Simulation summary

aqueous oxidation of the Si-Si bond of SiH2(NH2)-SiH3 (a cluster model of silicon-rich nitride) by HO2⁻, 3 further explicit waters, etchant at 1 mol/L, an alternative to the lowest path found, multistep oxidation; ωB97M-V/C-PCM//B3LYP-D4 (remark: this method missed its lab check); Gibbs free energy barrier at 25 °C (largest rise from the reactants or any preceding minimum): 40.0 kJ/mol
H₂F₃⁻ attack on a Si(CH₂SiH₃)(OH)₂-NHSiH₃ cluster representing SiCN with Si–N bond rupture in aqueous medium, 3 further explicit waters, etchant at 1 mol/L, associative path; PBE0-D3(BJ)/SMD//B3LYP-D4 (remark: this method missed its lab check; ωB97M-V's Si-N barriers are far below those from measured etch rates); Gibbs free energy barrier at 25 °C (largest rise from the reactants or any preceding minimum): 59.2 kJ/mol; log10 of the Eyring rate constant per bond (s⁻¹) at 25 °C and 1 M etchant: 2.4
Si-O hydrolysis step in acidic wet etching of low-k OSG (modeled by the Si(CH₃)(OH)₂-OSiH₃ cluster) with aqueous H₃O⁺, 6 further explicit waters, etchant at 1 mol/L, associative path; r2SCAN-D4/SMD//B3LYP-D4 (remark: this method missed its lab check; probably too high, as the hydronium must stay beside the bond); Gibbs free energy barrier at 25 °C (largest rise from the reactants or any preceding minimum): 76.3 kJ/mol; log10 of the Eyring rate constant per bond (s⁻¹) at 25 °C and 1 M etchant: -0.6
SiH₂F-SiH₃ + HF₂⁻ + NH₄⁺ (aqueous Si–Si cleavage, Si cluster model), 3 further explicit waters, etchant at 1 mol/L, its parts already together, an alternative to the lowest path found, associative path; PBE0-D3(BJ)/SMD//B3LYP-D4 (remark: this method missed its lab check); Gibbs free energy barrier at 25 °C (largest rise from the reactants or any preceding minimum): 78.7 kJ/mol
the aqueous cleavage of the In-O bond of In(OH)2(H2O)-OIn(OH)2(H2O) (a cluster model of In2O3) by OH⁻, 3 further explicit waters, etchant at 1 mol/L, hydrolysis; PBE0-D3(BJ)/SMD//B3LYP-D4 (remark: this method missed its lab check; the metal has fewer neighbors than in many solids, so may react far more easily than its film; the metal may hold too few waters; ωB97M-V's barriers on metals are below measured ones; forms with a further bridge, which can be much lower, were left out); Gibbs free energy barrier at 25 °C (largest rise from the reactants or any preceding minimum): 18.9 kJ/mol; log10 of the Eyring rate constant per bond (s⁻¹) at 25 °C and 1 M etchant: 9.5
titanium–oxygen bond rupture by H₂O₂ in water, with the oxygen–oxygen bond preserved, for the TiF₃–OSi(OH)₃ cluster representing titanium silicate, 3 further explicit waters, etchant at 1 mol/L, a path on which the metal first binds the new group; ωB97M-V/C-PCM//B3LYP-D4 (remark: this method missed its lab check; the metal has fewer neighbors than in many solids, so may react far more easily than its film; the metal may hold too few waters; ωB97M-V's barriers on metals are below measured ones; forms with a further bridge, which can be much lower, were left out); Gibbs free energy barrier at 25 °C (largest rise from the reactants or any preceding minimum): 47.0 kJ/mol; log10 of the Eyring rate constant per bond (s⁻¹) at 25 °C and 1 M etchant: 4.6
Si-Si bond of the SiGe cluster model Si(OH)₃-Si(SiH₃)(GeH₃)₂ undergoing oxidation by peroxyacetic acid in aqueous solution, 3 further explicit waters, etchant at 1 mol/L, multistep oxidation; PBE0-D3(BJ)/SMD//B3LYP-D4 (remark: this method missed its lab check); Gibbs free energy barrier at 25 °C (largest rise from the reactants or any preceding minimum): 74.9 kJ/mol; log10 of the Eyring rate constant per bond (s⁻¹) at 25 °C and 1 M etchant: -0.3
H2C2O4-mediated scission of the Ti–O bond of the TiO₂ cluster model Ti(OH)₃-OTi(OH)₃ in water, 3 further explicit waters, etchant at 1 mol/L, a path on which the metal first binds the new group; ωB97M-V/SMD//B3LYP-D4 (remark: this method missed its lab check; the metal has fewer neighbors than in many solids, so may react far more easily than its film; the metal may hold too few waters; ωB97M-V's barriers on metals are below measured ones; forms with a further bridge, which can be much lower, were left out); Gibbs free energy barrier at 25 °C (largest rise from the reactants or any preceding minimum): 51.0 kJ/mol; log10 of the Eyring rate constant per bond (s⁻¹) at 25 °C and 1 M etchant: 3.9
the aqueous cleavage of the Si-C bond of Si(OH)3-CH3 (a cluster model of a low-k organosilicate) by HF2⁻, 6 further explicit waters, etchant at 1 mol/L, an alternative to the lowest path found, associative path; ωB97M-V/C-PCM//B3LYP-D4 (remark: this method missed its lab check); Gibbs free energy barrier at 25 °C (largest rise from the reactants or any preceding minimum): 158.1 kJ/mol
H₃PO₄-facilitated water attack on cluster-modeled SiCN (Si(OH)₃-NHSi(CH₃)₃) with Si-N bond rupture in an aqueous medium, 3 further explicit waters, etchant at 1 mol/L, associative path; r2SCAN-D4/SMD//B3LYP-D4 (remark: this method missed its lab check; ωB97M-V's Si-N barriers are far below those from measured etch rates); Gibbs free energy barrier at 25 °C (largest rise from the reactants or any preceding minimum): 35.8 kJ/mol; log10 of the Eyring rate constant per bond (s⁻¹) at 25 °C and 1 M etchant: 6.5
Si-Si bond cleavage in SiH₂(SiH₃)-SiH₃ (a cluster model of silicon) by HF₂⁻ in aqueous solution, 1 further explicit water, etchant at 1 mol/L, associative path; ωB97M-V/SMD//B3LYP-D4 (remark: this method missed its lab check; with so few waters the barrier may be far off); Gibbs free energy barrier at 25 °C (largest rise from the reactants or any preceding minimum): 109.0 kJ/mol; log10 of the Eyring rate constant per bond (s⁻¹) at 25 °C and 1 M etchant: -6.3; log k_2 (Eyring, per bond, k_2 in M⁻¹ s⁻¹, 25 °C, infinite dilution): -6.3
aqueous cleavage of the Ge-O bond of Ge(GeH3)(OH)2-OGeH3 (a cluster model of germanium's native oxide) by H2O2 (keeping its O-O bond), 3 further explicit waters, etchant at 1 mol/L, associative path; r2SCAN-D4/SMD//B3LYP-D4 (remark: this method missed its lab check); Gibbs free energy barrier at 25 °C (largest rise from the reactants or any preceding minimum): 59.9 kJ/mol; log10 of the Eyring rate constant per bond (s⁻¹) at 25 °C and 1 M etchant: 2.3
aqueous cleavage of the Si-O bond of Si(OH)3-OPO(OH)2 (a cluster model of phosphosilicate glass) by HO2⁻ (keeping its O-O bond), 3 further explicit waters, etchant at 1 mol/L, associative path; LC-ωPBE-D3(BJ)/SMD//B3LYP-D4 (remark: this method missed its lab check); Gibbs free energy barrier at 25 °C (largest rise from the reactants or any preceding minimum): 61.0 kJ/mol; log10 of the Eyring rate constant per bond (s⁻¹) at 25 °C and 1 M etchant: 2.1
the aqueous cleavage of the Si-O bond of Si(OH)3-OH by water (helped by H2SO4), 3 further explicit waters, etchant at 1 mol/L, its parts already together, an alternative to the lowest path found, associative path; r2SCAN-D4/SMD//B3LYP-D4 (remark: this method missed its lab check); Gibbs free energy barrier at 25 °C (largest rise from the reactants or any preceding minimum): 57.2 kJ/mol
aqueous cleavage of the Ge-Ge bond of Ge(OGeH3)3-GeH3 (a cluster model of germanium under its native oxide) by F⁻, 3 further explicit waters, etchant at 1 mol/L, associative path; LC-ωPBE-D3(BJ)/SMD//B3LYP-D4 (remark: this method missed its lab check; rough, as its top isn't a saddle; ωB97M-V's barriers for Ge and SiGe are far above those from measured etch rates); Gibbs free energy barrier at 25 °C (largest rise from the reactants or any preceding minimum): 155.0 kJ/mol; log10 of the Eyring rate constant per bond (s⁻¹) at 25 °C and 1 M etchant: -14.4
silicon nitride wet-etch step in which H2O cleaves the Si-N bond of the model cluster Si(NH₂)₃-NH₂ in aqueous solution, 1 further explicit water, in pure water, associative path; ωB97M-V/SMD//B3LYP-D4 (remark: this method missed its lab check; ωB97M-V's Si-N barriers are far below those from measured etch rates); Gibbs free energy barrier at 25 °C (largest rise from the reactants or any preceding minimum): 89.7 kJ/mol; log₁₀(k_TST/s⁻¹) per bond (pure H₂O, 25 °C): -2.9
the aqueous cleavage of the In-O bond of In(OH)F(H2O)-OIn(OH)2(H2O) (a cluster model of In2O3) by HF2⁻, 3 further explicit waters, etchant at 1 mol/L, an alternative to the lowest path found, a path on which the metal first binds the new group; ωB97M-V/C-PCM//B3LYP-D4 (remark: this method missed its lab check; the metal has fewer neighbors than in many solids, so may react far more easily than its film; the metal may hold too few waters; ωB97M-V's barriers on metals are below measured ones; forms with a further bridge, which can be much lower, were left out); Gibbs free energy barrier at 25 °C (largest rise from the reactants or any preceding minimum): 53.3 kJ/mol
OH⁻ attack on an In(OH)₂(H₂O)-PH₂ cluster representing InP with In–P bond rupture in aqueous medium, 2 further explicit waters, etchant at 1 mol/L, hydrolysis; ωB97M-V/C-PCM//B3LYP-D4 (remark: this method missed its lab check; the metal has fewer neighbors than in many solids, so may react far more easily than its film; the metal may hold too few waters; ωB97M-V's barriers on metals are below measured ones); Gibbs free energy barrier at 25 °C (largest rise from the reactants or any preceding minimum): 108.7 kJ/mol; log10 of the Eyring rate constant per bond (s⁻¹) at 25 °C and 1 M etchant: -6.3
the aqueous cleavage of the Si-Si bond of SiH(OH)-Si on an edge of a ten-atom cage cut from silicon and capped with H, as on a (100) face (a cluster model of silicon) by HF with H3O⁺, 3 further explicit waters, etchant at 1 mol/L, its parts already together, an alternative to the lowest path found, associative path; LC-ωPBE-D3(BJ)/SMD//B3LYP-D4 (remark: this method missed its lab check); Gibbs free energy barrier at 25 °C (largest rise from the reactants or any preceding minimum): 125.0 kJ/mol
HF₂⁻ attack on a Ge(OGeH₃)₂(OH)-OGeH₃ cluster representing GeO₂ with Ge–O bond rupture in aqueous medium, 3 further explicit waters, etchant at 1 mol/L, associative path; ωB97M-V/SMD//B3LYP-D4 (remark: this method missed its lab check); Gibbs free energy barrier at 25 °C (largest rise from the reactants or any preceding minimum): 35.8 kJ/mol; log10 of the Eyring rate constant per bond (s⁻¹) at 25 °C and 1 M etchant: 6.5; log k_2 (Eyring, per bond, k_2 in M⁻¹ s⁻¹, 25 °C, infinite dilution): 6.5
the aqueous cleavage of the Si-O bond of Si(OH)3-OSi(CH3)3 (a cluster model of a silylated oxide or low-k film) by HF, 3 further explicit waters, etchant at 1 mol/L, associative path; ωB97M-V/C-PCM//B3LYP-D4 (remark: this method missed its lab check); Gibbs free energy barrier at 25 °C (largest rise from the reactants or any preceding minimum): 80.7 kJ/mol; log10 of the Eyring rate constant per bond (s⁻¹) at 25 °C and 1 M etchant: -1.3
aqueous cleavage of the Si-B bond of SiH2(OH)-BH3⁻ (a cluster model of boron-doped silicon) by HF2⁻ with NH4⁺, 3 further explicit waters, etchant at 1 mol/L, its parts already together, direct path with no adduct; ωB97M-V/SMD//B3LYP-D4 (remark: this method missed its lab check); Gibbs free energy barrier at 25 °C (largest rise from the reactants or any preceding minimum): 93.1 kJ/mol; log10 of the pseudo-first-order Eyring rate constant per bond in s⁻¹ at 25 °C and 1 mol/L preassociated etchant: -3.5
HF₂⁻ attack on a SiF₃-OSiH₃ cluster representing SiO₂ with Si–O bond rupture in aqueous medium, 3 further explicit waters, etchant at 1 mol/L, a second alternative to the lowest path found, associative path; r2SCAN-D4/SMD//B3LYP-D4 (remark: this method missed its lab check; rough, as a constrained structure stands in for a saddle); Gibbs free energy barrier at 25 °C (largest rise from the reactants or any preceding minimum): 28.7 kJ/mol
aqueous-phase Ge-H oxidation of GeH₃-H by H₂O₂ with HF, 3 further explicit waters, etchant at 1 mol/L, its parts already together, one-step oxidation; LC-ωPBE-D3(BJ)/SMD//B3LYP-D4 (remark: this method missed its lab check; B3LYP-D4 and ωB97M-V disagree, so the saddle may be misplaced; ωB97M-V's barriers for Ge and SiGe are far above those from measured etch rates); Gibbs free energy barrier at 25 °C (largest rise from the reactants or any preceding minimum): 173.7 kJ/mol; log10 of the pseudo-first-order Eyring rate constant per bond in s⁻¹ at 25 °C and 1 mol/L preassociated etchant: -17.6
the aqueous cleavage of the Hf-O bond of Hf(OH)3-OHf(OH)3 (a cluster model of HfO2) by HF, 3 further explicit waters, etchant at 1 mol/L, an alternative to the lowest path found, a path on which the metal first binds the new group; PBE0-D3(BJ)/SMD//B3LYP-D4 (remark: this method missed its lab check; the metal has fewer neighbors than in many solids, so may react far more easily than its film; the metal may hold too few waters; ωB97M-V's barriers on metals are below measured ones; forms with a further bridge, which can be much lower, were left out); Gibbs free energy barrier at 25 °C (largest rise from the reactants or any preceding minimum): 49.6 kJ/mol
the aqueous cleavage of the Sn-O bond of SnF3-OSn(OH)3 (a cluster model of SnO2) by F⁻, 3 further explicit waters, etchant at 1 mol/L, an alternative to the lowest path found, a path on which the metal first binds the new group; ωB97M-V/SMD//B3LYP-D4 (remark: this method missed its lab check; the metal has fewer neighbors than in many solids, so may react far more easily than its film; the metal may hold too few waters; ωB97M-V's barriers on metals are below measured ones; forms with a further bridge, which can be much lower, were left out); Gibbs free energy barrier at 25 °C (largest rise from the reactants or any preceding minimum): 89.7 kJ/mol
Mo-O bond-breaking step in wet etching of MoO₃ (modeled by the MoO₂(OH)-OMoO₂OH cluster) by liquid water, 3 further explicit waters, in pure water, hydrolysis; ωB97M-V/C-PCM//B3LYP-D4 (remark: this method missed its lab check; the metal has fewer neighbors than in many solids, so may react far more easily than its film; the metal may hold too few waters; ωB97M-V's barriers on metals are below measured ones; forms with a further bridge, which can be much lower, were left out); Gibbs free energy barrier at 25 °C (largest rise from the reactants or any preceding minimum): 43.3 kJ/mol; log₁₀(k_TST/s⁻¹) per bond (pure H₂O, 25 °C): 5.2
OH⁻ attack on SiH₂(OH)-H in water leading to Si–H cleavage, 3 further explicit waters, etchant at 1 mol/L, associative path; ωB97M-V/C-PCM//B3LYP-D4 (remark: this method missed its lab check); Gibbs free energy barrier at 25 °C (largest rise from the reactants or any preceding minimum): 56.7 kJ/mol; log10 of the Eyring rate constant per bond (s⁻¹) at 25 °C and 1 M etchant: 2.9
OH⁻ attack on a TaO(OH)₂-OTaO(OH)₂ cluster representing Ta₂O₅ with Ta–O bond rupture in aqueous medium, 1 further explicit water, etchant at 1 mol/L, hydrolysis; ωB97M-V/SMD//B3LYP-D4 (remark: this method missed its lab check; the metal has fewer neighbors than in many solids, so may react far more easily than its film; the metal may hold too few waters; with so few waters the barrier may be far off; ωB97M-V's barriers on metals are below measured ones; forms with a further bridge, which can be much lower, were left out); Gibbs free energy barrier at 25 °C (largest rise from the reactants or any preceding minimum): 48.2 kJ/mol; log10 of the Eyring rate constant per bond (s⁻¹) at 25 °C and 1 M etchant: 4.3
Si-O bond of Si(OH)₃-OC(O)CH₃ (model cluster of deposited SiO₂) cleaved in water by the HF₂⁻ ion, 3 further explicit waters, etchant at 1 mol/L, associative path; ωB97M-V/SMD//B3LYP-D4 (remark: this method missed its lab check); Gibbs free energy barrier at 25 °C (largest rise from the reactants or any preceding minimum): 23.9 kJ/mol; log10 of the Eyring rate constant per bond (s⁻¹) at 25 °C and 1 M etchant: 8.6; log k_2 (Eyring, per bond, k_2 in M⁻¹ s⁻¹, 25 °C, infinite dilution): 8.6
the aqueous cleavage of the Si-N bond of Si(CH3)2(NH2)-NHSiH3 (a cluster model of SiCN) by F⁻ with NH4⁺, 3 further explicit waters, etchant at 1 mol/L, its parts already together, associative path; r2SCAN-D4/SMD//B3LYP-D4 (remark: this method missed its lab check; ωB97M-V's Si-N barriers are far below those from measured etch rates); Gibbs free energy barrier at 25 °C (largest rise from the reactants or any preceding minimum): 56.5 kJ/mol; log10 of the pseudo-first-order Eyring rate constant per bond in s⁻¹ at 25 °C and 1 mol/L preassociated etchant: 2.9
SiH(GeH₃)(OH)-H + HF (Si-H cleavage in water, SiGe cluster model), 3 further explicit waters, etchant at 1 mol/L, associative path; r2SCAN-D4/SMD//B3LYP-D4 (remark: this method missed its lab check); Gibbs free energy barrier at 25 °C (largest rise from the reactants or any preceding minimum): 49.5 kJ/mol; log10 of the Eyring rate constant per bond (s⁻¹) at 25 °C and 1 M etchant: 4.1